| Compound | Case | Theory | Remark | Result |
|---|---|---|---|---|
| Ge in place of one Si atom 0.4 Å below the Si-terminated ZrSi2(021) surface | axes c < a < b | rev-vdW-DF2 | - | Ge height above the topmost atoms of the clean surface -0.27 Å; off-site displacement of Ge 0.14 Å; shortest Ge–Si distance 2.58 Å; shortest Ge–Zr distance 2.80 Å; Bader charge on Ge -0.48 e; greatest distance moved by a host atom 0.02 Å |
| Ge_Ni in FM Ni(100) (site depth 5.2 Å) | - | rev-vdW-DF2 | - | Ge height above the topmost atoms of the clean surface -5.18 Å; off-site displacement of Ge 0.02 Å; shortest Ge–Ni distance 2.48 Å; Bader charge on Ge 0.26 e; change in the slab's magnetic moment -2.5 μB; greatest distance moved by a host atom 0.04 Å |
| Ge substituted for one Mo atom 0.1 Å beneath the Mo/Si-terminated tetragonal MoSi2(110) surface | - | rev-vdW-DF2 | - | Ge height above the topmost atoms of the clean surface 0.07 Å; off-site displacement of Ge 0.30 Å; shortest Ge–Si distance 2.60 Å; shortest Ge–Mo distance 3.05 Å; Bader charge on Ge -0.08 e; greatest distance moved by a host atom 0.24 Å |
| Ge_Si in CsCl-type RuSi(110) (Ru/Si termination, site depth 2.1 Å) | - | rev-vdW-DF2 | - | Ge height above the topmost atoms of the clean surface -2.10 Å; off-site displacement of Ge 0.00 Å; shortest Ge–Ru distance 2.47 Å; shortest Ge–Si distance 2.94 Å; Bader charge on Ge 0.45 e; greatest distance moved by a host atom 0.04 Å |
| Si-terminated IrSi(011) surface with one Si atom at 4.5 Å depth replaced by Ge | indexed with b < a < c | rev-vdW-DF2 | - | Ge height above the topmost atoms of the clean surface -4.47 Å; off-site displacement of Ge 0.24 Å; shortest Ge–Ir distance 2.47 Å; shortest Ge–Si distance 2.79 Å; Bader charge on Ge 0.56 e; greatest distance moved by a host atom 0.32 Å |
| Si-terminated C54-TiSi2(111) surface with one Si atom at 4.4 Å depth replaced by Ge | indices refer to a cell with a < b < c | rev-vdW-DF2 | the clean surface is partly reconstructed | Ge height above the topmost atoms of the clean surface -4.38 Å; off-site displacement of Ge 0.01 Å; shortest Ge–Si distance 2.50 Å; shortest Ge–Ti distance 2.56 Å; Bader charge on Ge -0.59 e; greatest distance moved by a host atom 0.06 Å |
| W(110) with one top-layer W atom replaced by Ge | - | rev-vdW-DF2 | - | Ge height above the topmost atoms of the clean surface 0.32 Å; off-site displacement of Ge 0.32 Å; shortest Ge–W distance 2.78 Å; Bader charge on Ge -0.39 e; greatest distance moved by a host atom 0.04 Å |
| Si-terminated PtSi(011) surface with one Si atom at 5.1 Å depth replaced by Ge | indexed with b < a < c | rev-vdW-DF2 | - | Ge height above the topmost atoms of the clean surface -5.06 Å; off-site displacement of Ge 0.03 Å; shortest Ge–Pt distance 2.52 Å; shortest Ge–Si distance 2.93 Å; Bader charge on Ge 0.58 e; greatest distance moved by a host atom 0.09 Å |
| single Ge_Ru defect on a site 3.9 Å under the stepped (10-15) surface of Ru | - | rev-vdW-DF2 | - | Ge height above the topmost atoms of the clean surface -3.87 Å; off-site displacement of Ge 0.02 Å; shortest Ge–Ru distance 2.67 Å; Bader charge on Ge 0.24 e; greatest distance moved by a host atom 0.06 Å |
| Ge-doped stepped Mo(321) (one substitutional dopant in the top plane) | - | rev-vdW-DF2 | - | Ge height above the topmost atoms of the clean surface 0.14 Å; off-site displacement of Ge 0.15 Å; shortest Ge–Mo distance 2.71 Å; Bader charge on Ge -0.48 e; greatest distance moved by a host atom 0.07 Å |
| one Ge atom filling a single Si vacancy 1.6 Å beneath the Ni/Si-terminated (010) facet of NiSi | indexed with b < a < c | rev-vdW-DF2 | - | Ge height above the topmost atoms of the clean surface -1.60 Å; off-site displacement of Ge 0.06 Å; shortest Ge–Ni distance 2.31 Å; shortest Ge–Si distance 2.67 Å; Bader charge on Ge 0.26 e; greatest distance moved by a host atom 0.11 Å |
| Ge replacing one Si atom at a depth of 0.6 Å in Ni-terminated δ-Ni2Si(100) | indexed with b < a < c | rev-vdW-DF2 | - | Ge height above the topmost atoms of the clean surface -0.07 Å; off-site displacement of Ge 0.53 Å; shortest Ge–Ni distance 2.32 Å; Bader charge on Ge 0.15 e; greatest distance moved by a host atom 0.10 Å |
| single Ge_Ir defect on a site 4.6 Å under the stepped (211) surface of Ir | - | rev-vdW-DF2 | - | Ge height above the topmost atoms of the clean surface -4.59 Å; off-site displacement of Ge 0.01 Å; shortest Ge–Ir distance 2.71 Å; Bader charge on Ge 0.67 e; greatest distance moved by a host atom 0.04 Å |
| Ge in place of one Al atom 4.1 Å below the Al/Co-terminated CoAl(110) surface | - | rev-vdW-DF2 | - | Ge height above the topmost atoms of the clean surface -4.12 Å; off-site displacement of Ge 0.00 Å; shortest Ge–Co distance 2.40 Å; shortest Ge–Al distance 2.87 Å; Bader charge on Ge -0.03 e; greatest distance moved by a host atom 0.04 Å |
| MnP-type RhSi(011) slab in which one Rh atom 0.5 Å below the Si-terminated surface is replaced by Ge | indexed with b < a < c, Ge off-site after relaxation | rev-vdW-DF2 | metastable, as the impurity lies lower away from the site | Ge height above the topmost atoms of the clean surface 0.56 Å; off-site displacement of Ge 1.24 Å; shortest Ge–Rh distance 2.51 Å; shortest Ge–Si distance 2.56 Å; Bader charge on Ge 0.22 e; greatest distance moved by a host atom 0.28 Å |
| one Ge atom filling a single Sc vacancy 4.9 Å beneath the Al/Sc-terminated (111) facet of Al3Sc | - | rev-vdW-DF2 | - | Ge height above the topmost atoms of the clean surface -4.54 Å; off-site displacement of Ge 0.37 Å; shortest Ge–Al distance 2.69 Å; Bader charge on Ge -0.92 e; greatest distance moved by a host atom 0.09 Å |